First-principles data

hybrid DFT (HSE06) gives interstitial Au in α-GeTe (space group R3m) an Au–Ge nearest-neighbour bond length for charge +1 of 2.54 Å.